Computed values

crystal, symmetry, case, theory, remark, result
CsAg2BS3, Pmmn, -, r2SCAN, -, calculated band gap E_g 1.48 eV
Nb9O18I10, C2/m, -, HSE06, -, calculated band gap E_g 1.39 eV
MnCoBe2, Fm-3m, -, r2SCAN, -, magnetization M 0.84 μ_B/atom
Fe2Sc3Al3O12, Ia-3d, compare: mixture, LDA, -, volume in the local-density approximation 9.99 Å³ per atom; LDA formation energy -2.974 eV atom⁻¹; maximum local magnetic moment (LDA) 3.72 μ_B
Na2AgCu3O6, C2/m, -, HSE06, -, calculated band gap E_g 1.02 eV
Na3AgFe2O6, P-3m1, -, r2SCAN+U, -, ρ 4.81 g/cc; E_hull (compound itself excluded from the hull) 63 meV/atom
RbAuCO3, Pmma, -, HSE06+D3, -, cell volume per atom 16.1 Å³ per atom
CdCrF4, P21/c, -, r2SCAN+U, the magnetic order is undecided, magnetization M 0.67 μ_B/atom